Calculations on Sr8AgBi5 in I-4 with HSE06 yield a computed least direct gap of 1.30 eV, a computed band gap with spin-orbit coupling of 0.78 eV and a computed least direct gap with spin-orbit coupling of 0.92 eV.

With HSE06, we obtain for RbK2Mg2Cl7 in I4/mmm a computed least direct gap of 6.51 eV and a computed band gap with spin-orbit coupling of 6.18 eV.

Calculations on KMo2O6F in C2/c with HSE06 yield a computed least direct gap of 4.25 eV and a computed band gap with spin-orbit coupling of 4.21 eV.

Calculations on Sr3AsN in P21/m with HSE06 yield a computed least direct gap of 1.18 eV and a computed band gap with spin-orbit coupling of 1.12 eV.

Calculations on HgIrCl6 in C2 with HSE06 yield a computed least direct gap of 0.76 eV.

With HSE06, we obtain for NaTl2AsCl6 in R-3 a computed least direct gap of 4.17 eV, a computed band gap with spin-orbit coupling of 4.03 eV and a computed least direct gap with spin-orbit coupling of 4.14 eV.

Calculations on Rb2YNpO6 in Fm-3m with HSE06 yield a computed least direct gap of 3.06 eV, a computed band gap with spin-orbit coupling of 2.67 eV and a computed least direct gap with spin-orbit coupling of 2.71 eV.

With HSE06, we obtain for Tl2PbTa2O7 in I4/mmm a computed least direct gap of 3.59 eV, a computed band gap with spin-orbit coupling of 2.99 eV and a computed least direct gap with spin-orbit coupling of 3.36 eV.

Calculations on BaScIrO6 in P312 with HSE06 yield a computed least direct gap of 1.36 eV.

With r2SCAN, we obtain for Ag3SeF in P21/c a computed least direct gap of 0.32 eV.

With HSE06, we obtain for BeSe2O5 in P-1 a computed least direct gap of 4.81 eV and a computed band gap with spin-orbit coupling of 4.76 eV.

Calculations on ZnIn3AsSe4 in P1 with HSE06 yield a computed least direct gap of 1.67 eV and a computed band gap with spin-orbit coupling of 1.57 eV.

With HSE06, we obtain for La2GeB2O8 in Pbcn a computed least direct gap of 6.48 eV and a computed band gap with spin-orbit coupling of 6.46 eV.

Calculations on KSrBe2(BO3)2F in P63/m with GW (G0W0 from r2SCAN) yield a computed least direct gap of 8.47 eV, a quasiparticle weight at valence top of 0.81, a quasiparticle weight at conduction bottom of 0.88, a computed band gap with spin-orbit coupling of 8.26 eV and a computed least direct gap with spin-orbit coupling of 8.47 eV.

Calculations on Na3Dy2AcTe6 in C2/m with HSE06 (remark: 4f levels left out) yield a computed least direct gap of 2.47 eV, a computed band gap with spin-orbit coupling of 1.72 eV and a computed least direct gap with spin-orbit coupling of 2.33 eV.

With r2SCAN, we obtain for FrRb5F6 in C2/m a computed least direct gap of 6.00 eV, a computed band gap with spin-orbit coupling of 5.86 eV and a computed least direct gap with spin-orbit coupling of 5.86 eV.